Calculated properties

Q: What does r²SCAN give for the (10-11) surface of In6WO12 (indium tungsten oxide) (#148) (InO2-terminated, with In beneath, from the bulk band edges)?
A: The electron affinity is 4.5 eV.

Task: estimate the RPA+ on r2SCAN's orbitals result for Co_i diffusion in boron nitride (BN) (zinc-blende, charge state 0, unpaired electrons: 1) (remark: this method missed its lab check).
Answer: migration barrier (in all three dimensions) 0.83 eV

Q: What does r²SCAN give for the (110) surface of antiperovskite La3InC (terminated by half a layer of La, with LaInC beneath)?
A: The tensile surface stress averaged over directions is 1.1 N/m.

Task: estimate the r2SCAN+rVV10 with HSE06 band edges result for As on S's site in HfS3 (Cmcm) (site 8g at 0.2 0.91 0.25, in the growth that favours it most).
Answer: formation energy with Fermi level in mid gap 1.85 eV